Calculated properties

With PET-OMat-S (machine-learned potential), we obtain for Cd2Hg2SeTe3 [#156] a shear modulus (Hill average) of 13.02 GPa, a Young's modulus (Hill average) of 34.76 GPa, an elastic constant C11 of 53.78 GPa, an elastic constant C12 of 29.11 GPa, an elastic constant C13 of 22.19 GPa and an elastic constant C33 of 60.96 GPa.
With r2SCAN+D3(BJ), we obtain for cinnabar (HgS) [P3221] (+1.6% biaxial strain in the (11-20) plane) a strain normal to the (11-20) plane of -1.000 %.
With DFT-PBEsol, we obtain for YMoN3 [#26] a calculated smallest direct gap of 1.462 eV.
Calculations on NbRuPd [P63/mmc] with DFT-PBEsol yield a resistivity times mean free path, ρλ (in the basal plane) of 14.13 10⁻¹⁶ Ω m², a resistivity times mean free path, ρλ (along c) of 9.315 10⁻¹⁶ Ω m², a Poisson's ratio (Hill average) of 0.344, a longitudinal speed of sound in a polycrystal of 5.793 km/s, a transverse speed of sound in a polycrystal of 2.827 km/s and an elastic Debye temperature of 382.4 K.
With DFT-r2SCAN, we obtain for Hg3ZnS3Se [Pm] a volume of 25 Å³ per atom.
With DFT-r2SCAN, we obtain for In4N3As [P3m1] (remark: doubtful: the k-mesh, or the interpolation on it, may be too coarse; without LO-TO splitting) a highest zone-center phonon of 540 cm⁻¹.
With DFT-HSE06, we obtain for wurtzite BeTe (external pressure of 2 GPa) a lowest optical phonon at the zone centre (negative if imaginary) of 69.66 cm⁻¹.
With DFT-PBEsol, we obtain for Cd2Zn3S3Se2 [#160] a volume of 23 Å³ per atom.
With r2SCAN+D3(BJ)-ATM+SOC, we obtain for Na3LuBrCl5 [#1] a volume of 26 Å³ per atom.
Calculations on GaIn3As4 [#10] (external pressure of 6 GPa) with r2SCAN+SOC yield a density of states within about 0.2 eV of the Fermi level of 0.328 states/eV per atom.
Calculations on La4GaPS2 [P2/m] with rev-vdW-DF2 yield a density of states within about 0.2 eV of the Fermi level of 0.437 states/eV per atom.
Calculations on Ba2Mg3CdSb4 [#21] with DFT-PBEsol yield a transverse speed of sound in a polycrystal of 1.828 km/s and an elastic Debye temperature of 196.3 K.
Calculations on Ni2AuPb [#123] with OFR2 yield a formation energy of 0.2 eV per atom.
Calculations on Hf5BN4 [I4/m] (at 3 GPa) with DFT-r2SCAN yield a lattice constant a of 7.234 Å, a lattice constant c of 4.548 Å, a density of 13.39 g/cm³, a mean distance to the nearest neighbour of 2.260 Å, a shortest distance from N to its first shell of neighbours of 2.257 Å and a longest distance from N to its first shell of neighbours of 2.306 Å.
Calculations on MgCrTeO6 [P312] with mBEEF yield a density of states within about 0.2 eV of the Fermi level of 0.419 states/eV per atom, a spin polarisation near the Fermi level of 100 % and a largest spin moment on one atom of 2.269 μB.
With DFT (LDA), we obtain for CaBi [#194] a density of states within about 0.4 eV of the Fermi level of 0.329 states/eV per atom.